{"formula": "VOCl", "sg": "Pmmn", "case": "sheet, 2 layers", "xc": "HSE", "magnetic moment per atom [Bohr magnetons per atom]": 0.67}
{"formula": "Ru3V", "sg": "Cmcm, #63", "xc": "LDA", "density of states N(E) averaged over approximately EF ± 0.4 eV [states/eV per atom]": 1.162}
{"formula": "TaTiSr2O6", "sg": "Fm-3m, #225", "case": "La atom occupying a Sr lattice site, 1 in 8", "xc": "HSE", "density of states N(E) averaged over approximately EF ± 0.4 eV [states/eV per atom]": 0.198}
{"formula": "GaZn2CuTe4", "sg": "I-42m, #121", "case": "Bi atom occupying a Te lattice site, 1 in 16", "xc": "GGA-PBEsol", "substitution energy E_sub [eV]": 1.44}